According to WC, CsCl-type MnPd ((111)-plane biaxial strain: -3%) (remark: not the ground state) has a net magnetic moment μ of 2.2 μB/atom.
According to LDA, CoCuPdPt (F-43m, no. 216) has a net magnetic moment μ of 0.6 μB/atom.
At the LDA level, O8Ti3V (C222, no. 21) ((100)-plane biaxial strain: -2.25%) (remark: doubtful: the cells may differ in a second way, such as a distortion that only some of them made, so their differences needn't come from the stated change) shows a net magnetic moment μ of 0.1 μB/atom.
According to GGA-PBEsol, FeGaNi2 (P4/mmm, no. 123) (at p = 5 GPa) has a net magnetic moment μ of 0.8 μB/atom. When FeGaNi2 (orthorhombic martensite) at ambient pressure is measured, the saturation moment per atom is 0.792 μB (5 K).
According to r²SCAN-L, Cu3Fe2Ge (P63/mmc, no. 194) has a net magnetic moment μ of 0.9 μB/atom.
According to GGA-PBEsol, SrVO2H (P4/mmm) has a net magnetic moment μ of 0.0 μB/atom.
At the GGA-PBEsol level, Co4InPd5 (P4/mmm, no. 123) shows a net magnetic moment μ of 0.9 μB/atom.
According to rVV10, NbVS4 (C2/m) has a net magnetic moment μ of 0.3 μB/atom.
According to r²SCAN, FeHf2KO6 (Amm2, no. 38) (remark: not the ground state) has a net magnetic moment μ of 0.5 μB/atom.
At the r²SCAN level, Mn3FeIr12 (Im-3m) shows a net magnetic moment μ of 0.6 μB/atom.
At the r²SCAN level, Fe5Sn (C2/m, no. 12) (magnetic ordering: ferromagnetic) shows a net magnetic moment μ of 2.2 μB/atom.
At the GGA-PBEsol level, Br4Cl2RuTl2 (C2/m, no. 12) (-2.25% biaxial strain in (010), no Poisson relaxation) shows a net magnetic moment μ of 0.2 μB/atom.
According to GGA-PBEsol, Co15Mn (Pm-3m, no. 221) has a net magnetic moment μ of 1.8 μB/atom.
According to HSE06, CoFeRu4Sc6 (P4/mmm, no. 123) ([100] axis strained uniaxially by +3%) has a net magnetic moment μ of 0.3 μB/atom.
According to MGGAC, FeHf3Rh2 (P4/mmm, no. 123) has a net magnetic moment μ of 0.1 μB/atom.
At the LDA level, Co2FeNi3 (P4/mmm, no. 123) shows a net magnetic moment μ of 1.3 μB/atom.
According to HSE06, FeAlO4 (P21/c) (on the lattice of RuAlO4) has a net magnetic moment μ of 0.5 μB/atom.
At the HSE06 level, CoInNiSb (Pmma, no. 51) ((100)-plane biaxial strain: -1.5%) (remark: doubtful: the cells may be in different spin or electronic states, so their differences needn't come from the stated change) shows a net magnetic moment μ of 0.4 μB/atom.
According to r²SCAN-L, FeInIr2 (Fm-3m, no. 225) has a net magnetic moment μ of 1.1 μB/atom.
According to N12, Co2GePSr (Cm, no. 8) has a net magnetic moment μ of 0.1 μB/atom.
At the LDA (VWN) level, Fe2ScTi (P4/mmm, no. 123) shows a net magnetic moment μ of 0.1 μB/atom.
According to rMS-RPBEl, CuFe2Ru9 (P4/mmm, no. 123) has a net magnetic moment μ of 0.1 μB/atom.
At the rVV10 level, BiCrI6 (C2) shows a net magnetic moment μ of 0.4 μB/atom.
According to HSEsol, Br2Cl4CsRbRh (I-4m2, no. 119) has a net magnetic moment μ of 0.1 μB/atom.